Cu2CdSiS4 in No. 31, (010) slab / r²SCAN / γ_surf: 0.24 J m⁻²
Tl2TiO3 in No. 62, (102) slab / r²SCAN / γ_surf: 0.28 J m⁻²